DFT results

crystal  system  method  remark  shortest Mo–Ir interatomic distance involving the solute [angstrom]  atoms-in-molecules (AIM) charge of the Mo solute atom [e]  Voronoi polyhedral volume of the Mo solute atom [Å3]
Mo at the Ir(111)/α-Al₂O₃(0001) coincidence interface with Al-terminated α-Al₂O₃  ground-state solute site, one solute per 0.77 nm² of interface, lattice-matched at 3:1 surface cells with a 30° twist, Al₂O₃ strained by -1.1% and -1.1%  r2SCAN  an idealized interface, with no sites tried inside the Al2O3  2.65  1.27  13.8